Simulation summary

DD-r2SCAN run on hexagonal La2O3 (P-3m1), Fe on La's site, net spin 5 μB at charge 0 and 4 μB at charge -1 (remark: the host also self-traps holes; such values missed their lab check) finished: vertical luminescence energy for valence-band hole capture, initial defect charge -1 = 1.82 eV, E_abs for hole photoemission to the valence band from q = 0 (vertical) = 5.06 eV
DFT (r2SCAN) run on wurtzite AlN, As(Al), net spin 1 μB at charge +1 and 0 μB at charge 0 (remark: one charge is never the lowest (negative U); such energies were too low in their lab check) finished: vertical transition energy for radiative electron capture, initial charge state +1 = 1.18 eV, vertical defect-to-conduction-band transition energy, initial charge 0 = 3.84 eV, vertical luminescence energy for valence-band hole capture, initial defect charge 0 = 1.06 eV, E_abs for hole photoemission to the valence band from q = +1 (vertical) = 3.73 eV
HISS run on α-GaN, N(i)-Ge(Ga) complex, net spin 1 μB at charge +1 and 0 μB at charge 0 (remark: such values missed their lab check) finished: vertical transition energy for radiative electron capture, initial charge state +1 = 1.11 eV, vertical defect-to-conduction-band transition energy, initial charge 0 = 2.70 eV, vertical luminescence energy for valence-band hole capture, initial defect charge 0 = 1.36 eV, E_abs for hole photoemission to the valence band from q = +1 (vertical) = 2.95 eV
DD-r2SCAN run on baddeleyite (ZrO2), C(i), net spin 1 μB at charge -1 and 0 μB at charge -2, in a metastable form at charge -2 (remark: one charge is never the lowest (negative U); such values missed their lab check) finished: vertical transition energy for radiative electron capture, initial charge state -1 = 0.65 eV, vertical defect-to-conduction-band transition energy, initial charge -2 = 3.08 eV
HISS run on monoclinic HfO2 (P21/c), Ti on Hf's site next to interstitial N, net spin 0 μB at charge +1 and 1 μB at charge 0, in a metastable form at charge +1 (remark: a lower electronic state was found; one charge is never the lowest (negative U); the host also self-traps holes; such values missed their lab check) finished: vertical luminescence energy for valence-band hole capture, initial defect charge 0 = 0.72 eV, E_abs for hole photoemission to the valence band from q = +1 (vertical) = 3.54 eV
HISS run on α-Al2O3 (R-3c), C on Al's site next to a vacancy of O, net spin 0 μB at charge +3 and 1 μB at charge +2, in a metastable form at charge +2 (remark: it has rearranged away from the named sites; one charge is never the lowest (negative U); an unsure charge correction; such values missed their lab check) finished: vertical transition energy for radiative electron capture, initial charge state +3 = 2.89 eV, vertical defect-to-conduction-band transition energy, initial charge +2 = 6.56 eV, vertical luminescence energy for valence-band hole capture, initial defect charge +2 = 2.89 eV, E_abs for hole photoemission to the valence band from q = +3 (vertical) = 6.55 eV
hybrid DFT (HSE06) run on C (Fd-3m), Si on C's site next to interstitial H, net spin 0 μB at charge +1 and 1 μB at charge 0, in a metastable form at charge +1 (remark: the pair isn't bound at some charges; such energies were too low in their lab check) finished: vertical transition energy for radiative electron capture, initial charge state +1 = 1.24 eV, vertical defect-to-conduction-band transition energy, initial charge 0 = 4.03 eV, vertical luminescence energy for valence-band hole capture, initial defect charge 0 = 1.27 eV, E_abs for hole photoemission to the valence band from q = +1 (vertical) = 4.06 eV
HISS run on α-quartz SiO2 (P3221), Ga on Si's site next to Zr on Si's site, net spin 1 μB at charge 0 and 0 μB at charge -1 (remark: the pair isn't bound at some charges; such values missed their lab check) finished: vertical transition energy for radiative electron capture, initial charge state 0 = 4.89 eV, vertical defect-to-conduction-band transition energy, initial charge -1 = 8.21 eV, vertical luminescence energy for valence-band hole capture, initial defect charge -1 = 0.77 eV, E_abs for hole photoemission to the valence band from q = 0 (vertical) = 4.08 eV
DFT (r2SCAN) run on rutile TiO2 (P42/mnm), Ir on Ti's site, net spin 1 μB at charge 0 and 0 μB at charge -1 (remark: depends on the cell's size; the host also self-traps holes; such energies were too low in their lab check) finished: vertical luminescence energy for valence-band hole capture, initial defect charge -1 = 0.70 eV, E_abs for hole photoemission to the valence band from q = 0 (vertical) = 1.75 eV
HISS run on β-Ga2O3 (C2/m), N on O's site next to a vacancy of Ga, on the Ga site with 4 O neighbours at a mean 1.84 Å and the O site with 3 Ga neighbours at a mean 1.91 Å, net spin 1 μB at charge +3 and 0 μB at charge +2, in a metastable form at charge +2 (remark: one charge is never the lowest (negative U); the same atoms are lower as another defect; it has rearranged away from the named sites; the host also self-traps holes; such values missed their lab check) finished: vertical luminescence energy for valence-band hole capture, initial defect charge +2 = 0.54 eV, E_abs for hole photoemission to the valence band from q = +3 (vertical) = 4.76 eV
DD-r2SCAN run on 4H-SiC (P63mc), Ge on Si's site next to a vacancy of C, on the hexagonal site of Si and the quasi-cubic site of C, net spin 1 μB at charge +1 and 0 μB at charge 0 (remark: a lower electronic state was found; such values missed their lab check) finished: vertical transition energy for radiative electron capture, initial charge state +1 = 0.91 eV, vertical defect-to-conduction-band transition energy, initial charge 0 = 2.27 eV, vertical luminescence energy for valence-band hole capture, initial defect charge 0 = 1.23 eV, E_abs for hole photoemission to the valence band from q = +1 (vertical) = 2.60 eV